First-principles data

formula	system	functional	remark	result
vacant C site near the SiO₂/4H-SiC interface, SiO₂ on both polar faces	0.6 Å into the 4H-SiC from interface 2, the C face, (000-1), of 4H-SiC against SiO2, at a site bonded to 4 Si	DFT-HSE06	one site in one model; the defect moves or rebonds away from this site; this method missed its lab check	transition level above valence band of 4H-SiC (+2/+1) 1.42 eV; transition level below conduction band of 4H-SiC (+2/+1) 1.72 eV; transition level above valence band of amorphous SiO2 (+2/+1) 3.77 eV; transition level below conduction band of amorphous SiO2 (+2/+1) 3.70 eV; transition level above valence band of 4H-SiC (+1/0) 1.91 eV; transition level below conduction band of 4H-SiC (+1/0) 1.22 eV
bare α-Al2O3(0001)	ordered monolayer of the sulfonic acid C12H26O3S (R-SO3H → RSO3* + H*, R = dodecyl, H* on a surface anion), 5.11 molecules per nm², 1 per cell	rev-vdW-DF2	this kind of calculation missed its lab check	monolayer thickness (from the uncoated surface's top atom to the molecules', not counting H) 15.9 Å
CH₃CHCHC(CH₃)O adsorbed on RhAl(110) exposing both Al and Rh atoms	-	rev-vdW-DF2	this method missed its lab check on binding energies	harmonic free energy of adsorption at 10 Pa (200 °C) -0.26 eV; harmonic free energy of adsorption at 10 Pa (300 °C) 0.05 eV; harmonic free energy of adsorption at 10 Pa (400 °C) 0.35 eV
the reaction cyclo[CCCH2CH2CHCHCH2CH]* → cyclo[CCCH2CH2CCHCH2CH]* + H* on Ru(0001)	-	harmonic transition-state theory on r2SCAN+rVV10//rev-vdW-DF2	the same calculation in rev-vdW-DF2 missed its lab check on barriers	log10 of the forward rate constant in s⁻¹ (200 °C) 10.8; log10 of the forward rate constant in s⁻¹ (300 °C) 11.3; log10 of the forward rate constant in s⁻¹ (400 °C) 11.6; log10 of the backward rate constant in s⁻¹ (300 °C, per site at unit coverages) 8.7
the transition state of the gas-phase ligand exchange AlF3 + Zn(C2H5)2 → Al(C2H5)F2 + Zn(C2H5)F	singlet path	ωB97X-D3(BJ)	-	Al-F distance (breaking bond) 1.73 Å; Al-F Mayer bond order (breaking bond) 0.78; Zn-C distance (breaking bond) 2.39 Å; Zn-C Mayer bond order (breaking bond) 0.32; Al-C distance (forming bond) 2.01 Å; Al-C Mayer bond order (forming bond) 0.77
the reaction CH3C(CH3)NC* → CH3C(CH2)NC* + H* on Ni/Si-terminated NiSi(111) precovered with 13.0 Si per nm²	1.16 nm² cell	harmonic transition-state theory on RPBE//rev-vdW-DF2	-	log10 of the forward rate constant in s⁻¹ (200 °C) 3.8; log10 of the forward rate constant in s⁻¹ (300 °C) 5.2; log10 of the forward rate constant in s⁻¹ (400 °C) 6.2
vacant O site with 2 N occupying 2 adjacent O sites, near the amorphous HfO₂/amorphous In₂O₃ interface	2.0 Å into the amorphous HfO2 from interface 1	DFT-HSE06	one site in one model; this method missed its lab check	isotropic N-14 hyperfine coupling of the atom with the most spin (charge state +4) 13.8 MHz
amorphous SiO2 with 4.1 OH per nm²	reaction O-H* + HfCp(NMe2)3 → O-Hf(C5H5)(NMe2)2* + HNMe2 (HfCp(NMe2)3 = (cyclopentadienyl)tris(dimethylamido)hafnium) at a full inhibitor layer of butanoic acid (bound by nPrCOOH + OH* → C4H7O2* + H2O; 3.4 per nm²), 1.45 nm² cell, gas at 10 Pa	transition-state theory on optB88-vdW//r2SCAN+rVV10	not checked against measurements; from a constrained structure, not a true saddle; one patch of a glass that a learned potential made; the separated products may be too high; the slab has a lower form; with estimated vibrations	log10 of the net rate per site in s⁻¹, ignoring competing reactions (150 °C) -6.0; log10 of the net rate per site in s⁻¹, ignoring competing reactions (250 °C) -5.8; log10 of the net rate per site in s⁻¹, ignoring competing reactions (350 °C) -5.7